Simulation summary

When a (100) slab of orthorhombic AuNb [Cmme, no. 67] (d<sub>slab</sub> = 5.4 Å) is calculated with r2SCAN+D3(BJ), the surface energy is 2.2 J/m².
When the (100) surface of La2NiGaSi2 [Imm2] (8.3 Å film) is calculated with vdW-DF3-opt1 (remark: doubtful: it includes the strain energy of another functional's geometry), the surface energy is 1.4 J/m².
We ran SCAN+rVV10 on a (101) slab of tetragonal Ag<sub>5</sub>Au [P4/mmm, no. 123] (d<sub>slab</sub> = 11.2 Å) (remark: doubtful: it includes the strain energy of another functional's geometry) and found that its surface energy is 1.3 J/m².
We ran r2SCAN+SOC on a (100) slab of tetragonal BaCuSi [P4/nmm, no. 129] (d<sub>slab</sub> = 6.2 Å) (remark: doubtful: it includes the strain energy of another functional's geometry) and found that its surface energy is 0.7 J/m².